When CsLa2CuSe6 in C2/m is calculated with r2SCAN, the density is 5.17 g/cm³, the energy above competing phases is -1 meV/atom and the cohesive energy is 4.27 eV/atom.
When BaAlBO4 in P31c is calculated with r2SCAN, the density is 4.47 g/cm³, the energy above competing phases is 29 meV/atom and the cohesive energy is 6.40 eV/atom.
When PbSnF4 in P3121 is calculated with PBE, the density is 6.19 g/cm³, the energy above competing phases is 34 meV/atom and the cohesive energy is 4.08 eV/atom. As measured, PbSnF4 (tetragonal, P4/nmm) has a density of 6.57 g/cm³ (X-ray density).
We ran r²SCAN+rVV10 on RbTlAc2Te4 in R-3m and found that its density is 6.28 g/cm³, its energy above competing phases is 10 meV/atom and its cohesive energy is 4.14 eV/atom.
When Li2CoCl4 in Cmmm is calculated with PBE, the density is 2.62 g/cm³, the energy above competing phases is 19 meV/atom and the cohesive energy is 3.31 eV/atom.
We ran r2SCAN on Na2CdGeO4 in I-42m and found that its density is 4.27 g/cm³, its energy above competing phases is 36 meV/atom and its cohesive energy is 4.05 eV/atom.
When Th3SiN in Pnma is calculated with r2SCAN, the density is 10.39 g/cm³, the energy above competing phases is 98 meV/atom, the cohesive energy is 6.39 eV/atom and the states at Fermi level is 0.87 per eV per atom.
When CePt4Al4 in P63/mmc is calculated with r2SCAN, the density is 10.72 g/cm³, the energy above competing phases is 54 meV/atom, the cohesive energy is 5.64 eV/atom and the states at Fermi level is 0.70 per eV per atom.
When Rb7V2F11 in I4/mmm is calculated with r²SCAN+U, the density is 3.97 g/cm³ and the energy above competing phases is 11 meV/atom.
We ran r²SCAN+U on KPdCrF6 in C2 and found that its density is 3.59 g/cm³ and its energy above competing phases is 24 meV/atom.
When PdRhO4 in P2/m is calculated with r2SCAN, the density is 7.26 g/cm³, the energy above competing phases is 13 meV/atom, the cohesive energy is 4.17 eV/atom and the states at Fermi level is 0.26 per eV per atom.
We ran r²SCAN+D4 on Si2H6BrCl in Cm and found that its density is 1.75 g/cm³ and its energy above competing phases is 1 meV/atom.
We ran r2SCAN on CoO2 in Pnnm and found that its density is 5.96 g/cm³, its energy above competing phases is -11 meV/atom, its cohesive energy is 4.59 eV/atom and its states at Fermi level is 0.14 per eV per atom.
We ran r2SCAN on FeCoAs in P-62m and found that its density is 8.43 g/cm³, its energy above competing phases is 201 meV/atom, its cohesive energy is 4.12 eV/atom and its states at Fermi level is 0.28 per eV per atom.
We ran r2SCAN on BaMgCdAs2 in I-4m2 and found that its density is 5.37 g/cm³, its energy above competing phases is 40 meV/atom and its cohesive energy is 3.05 eV/atom.
We ran PBE on CaGd2BeO5 in I4/mcm and found that its density is 6.84 g/cm³, its energy above competing phases is 83 meV/atom and its cohesive energy is 6.28 eV/atom.